Formula	Space group	Theory	Result
SnSiS₃	C2/c, monoclinic	r²SCAN+rVV10	calculated direct gap E_g^dir 1.13 eV
PdAuSn2	Pmma	DFT-r2SCAN	calculated E_g 0.00 eV